C₆H₆N₄O₂ (P-1), +2% biaxial strain in the (100) plane | r2SCAN+D3(BJ) | elastic strain energy: 0.875 meV atom⁻¹ | ⟨σ∥⟩ (tension positive): 0.695 GPa
CaPdSn₂ (Cmcm) | HSEsol | atomic volume: 24 Å³/atom
Ti₃Cu₄ (I4/mmm), -2.4% biaxial strain in the (001) plane | r²SCAN | magnetization M: 0.1 Bohr magnetons per atom
RuO2 (P42/mnm), +0.5% biaxial strain in the (110) plane | r²SCAN | strain along the (110) plane normal: -0.244 %